DFT results

We ran GGA-PBEsol on Pb4AsSbBr2 (No. 10) and found that its energy of formation is -0.4 eV per atom.

We ran HSE on Ba2MgF6 (No. 139) and found that its energy of formation is -3.9 eV per atom.